Computed values

formula  case  method  remark  standard Gibbs energy difference (products − reactants) at 25 °C [kJ/mol]
aqueous conversion of [Ca(HO2)(OH)(H2O)5] (distorted pentagonal bipyramidal, singlet, ligand bound by 1 OH, protonated at coordinated O) to [Ca(HO2)(OH)(H2O)6] (square antiprismatic, singlet, ligand bound by 1 O, protonated at O)  balanced by liquid water; ligand, in any protonation state: peroxide  LC-ωPBE-D3(BJ)/SMD//B3LYP-D4 with no outer waters  not checked against measurements  22.1
aqueous conversion of [Mg(C2H4NO2)(H2O)4]⁺ (octahedral, singlet, ligand bound by 1 amine N and 1 carboxyl O) to [Mg(C2H4NO2)(H2O)5]⁺ (octahedral, singlet, ligand bound by 1 carboxyl O)  balanced by liquid water; ligand, in any protonation state: glycinate  r²SCAN-D4/SMD//B3LYP-D4 with no outer waters  not checked against measurements  12.8
aqueous conversion of [TeO(C2H4NO2)(OH)4]⁻ (octahedral, singlet, ligand bound by 1 amine N) to [TeO2(C2H4NO2)(OH)2]⁻ (octahedral, singlet, ligand bound by 1 amine N and 1 carboxyl O)  balanced by liquid water; ligand, in any protonation state: glycinate  r²SCAN-D4/SMD//B3LYP-D4 with no outer waters  not checked against measurements  10.0
aqueous conversion of [Ni(C2O4)(H2O)4] (octahedral, triplet, ligand bound by 2 carboxyl O) to [Ni(C2O4)(H2O)3] (square pyramidal, triplet, ligand bound by 2 carboxyl O)  balanced by liquid water; ligand, in any protonation state: oxalate  r²SCAN-D4/SMD//B3LYP-D4 with no outer waters  not checked against measurements  27.9
aqueous conversion of [SbF3(H2O)2] (roughly square pyramidal, singlet) to [SbF3(H2O)] (seesaw, singlet)  balanced by liquid water  LC-ωPBE-D3(BJ)/SMD//B3LYP-D4 with no outer waters  not checked against measurements  -9.4
aqueous conversion of [Cu(OH)(H2O)5]⁺ (octahedral, doublet) to [Cu(OH)(H2O)4]⁺ (square pyramidal, doublet)  balanced by liquid water  ωB97M-V/SMD//B3LYP-D4 with no outer waters  not checked against measurements  1.3
aqueous conversion of [HfF(OH)(H2O)5]²⁺ (distorted pentagonal bipyramidal, singlet) to [HfF(OH)(H2O)6]²⁺ (dodecahedral, singlet)  balanced by liquid water  ωB97M-V/SMD//B3LYP-D4 with no outer waters  not checked against measurements  4.6
aqueous conversion of [Mn(H2PO4)(H2O)5]⁺ (octahedral, sextet, ligand bound by 1 phosphoryl O, protonated at phosphoryl O ×2) to [Mn(H2PO4)(H2O)4]⁺ (trigonal bipyramidal, sextet, ligand bound by 1 phosphoryl O, protonated at phosphoryl O ×2)  balanced by liquid water; ligand, in any protonation state: phosphate  r²SCAN-D4/SMD//B3LYP-D4 with no outer waters  not checked against measurements  18.7
aqueous conversion of [Cu(C2H7NO)(OH)(H2O)2]⁺ (square pyramidal, doublet, ligand bound by 1 alcohol OH and 1 amine N, protonated at coordinated alcohol O) to [Cu(C2H6NO)(H2O)2]⁺ (square planar, doublet, ligand bound by 1 alcohol O and 1 amine N)  balanced by liquid water; ligand, in any protonation state: ethanolamine  LC-ωPBE-D3(BJ)/SMD//B3LYP-D4 with no outer waters  not checked against measurements  -3.6
aqueous conversion of [MoOCl2(OH)2(H2O)]⁻ (distorted octahedral, doublet) to [MoOCl2(OH)2]⁻ (trigonal bipyramidal, doublet)  balanced by liquid water  ωB97M-V/SMD//B3LYP-D4 with no outer waters  not checked against measurements  -5.2
aqueous conversion of [Si(C6H6O7)(OH)3]⁻ (trigonal bipyramidal, singlet, ligand bound by 1 alcohol O and 1 carboxyl O, protonated at carboxyl O ×2) to [Si(C6H5O7)(OH)2]⁻ (square pyramidal, singlet, ligand bound by 1 alcohol O and 2 carboxyl O, protonated at carboxyl O)  balanced by liquid water; ligand, in any protonation state: citrate  r²SCAN-D4/SMD//B3LYP-D4 with no outer waters  not checked against measurements  10.3
aqueous conversion of [Hf(HO2)(OH)3(H2O)2] (distorted pentagonal bipyramidal, singlet, ligand bound by 1 O and 1 OH, protonated at coordinated O) to [Hf(HO2)(OH)3(H2O)] (octahedral, singlet, ligand bound by 1 O and 1 OH, protonated at coordinated O)  balanced by liquid water; ligand, in any protonation state: peroxide  r²SCAN-D4/SMD//B3LYP-D4 with no outer waters  not checked against measurements  2.3
aqueous conversion of [Pb(NO3)(OH)(H2O)2] (roughly square pyramidal, singlet, ligand bound by 2 O) to [Pb(NO3)(OH)] (trigonal pyramidal, singlet, ligand bound by 2 O)  balanced by liquid water; ligand, in any protonation state: nitrate  ωB97M-V/SMD//B3LYP-D4 with no outer waters  not checked against measurements  -1.5
aqueous conversion of [Bi(OH)3] (trigonal pyramidal, singlet) to [Bi(OH)3(H2O)] (seesaw, singlet)  balanced by liquid water  ωB97M-V/SMD//B3LYP-D4 with no outer waters  not checked against measurements  8.3
aqueous conversion of [Te(C3H2O4)(OH)5]⁻ (octahedral, singlet, ligand bound by 1 carboxyl O) to [TeO(C3H2O4)(OH)3]⁻ (octahedral, singlet, ligand bound by 2 carboxyl O)  balanced by liquid water; ligand, in any protonation state: malonate  LC-ωPBE-D3(BJ)/SMD//B3LYP-D4 with no outer waters  not checked against measurements  8.3
aqueous conversion of [TiO(C2H6O7P2)(H2O)3] (distorted octahedral, singlet, ligand bound by 2 phosphoryl O, protonated at alcohol O and phosphoryl O ×2) to [Ti(C2H6O7P2)(OH)2(H2O)2] (octahedral, singlet, ligand bound by 2 phosphoryl O, protonated at alcohol O and phosphoryl O ×2)  balanced by liquid water; ligand, in any protonation state: 1-hydroxyethane-1,1-diphosphonate  PBE0-D3(BJ)/SMD//B3LYP-D4 with no outer waters  not checked against measurements  7.7